## Cu interstitial defect in hydrogenated a-C with 36 at.% H, charge state q = 0, arithmetic mean over cells
r2SCAN results
remark: not checked against measurements; the glass is a bond-switching model
Em (10 Å, from lowest-energy site): 1.90 eV

## 2×1-reconstructed clean Si(001), reaction SiHCl3(g) → SiCl3* + H* (dissociative adsorption) at neighbouring atoms of two dimers in one row (bare Si and bare Si), 2.36 nm² surface cell
r2SCAN+rVV10 results
TS distance between the two Si atoms that become bonded: 2.94 angstrom
d(H–Si) at the TS (bond formed): 2.00 angstrom
R(Si-H) in the transition-state geometry, bond broken: 1.55 angstrom
minimum possible magnitude of the imaginary frequency at the saddle point: 110 1/cm

## amorphous phase of In-Ga-Zn-O with 3:2:1 cation stoichiometry, In atom (bonded to 6 O; 3.70 Å from the defect) at an O vacancy (charge 0; the missing O was bonded to 2 In, 1 Ga and 1 Zn; nearest metals Zn at 1.7 Å, Ga at 1.7 Å, In at 2.6 Å, In at 3.0 Å and In at 3.7 Å)
r2SCAN results
remark: such values missed their lab check, which had only other elements; a learned potential made the glass
¹¹⁵In quadrupolar coupling constant C_Q: 197 MHz
ηQ: 0.48

## (30-32)[1-210] symmetrical tilt boundary in hexagonal close-packed zirconium
r2SCAN results
remark: a lower structure may exist; may depend on the cell's size
minimum Zr–Zr separation: 2.86 angstrom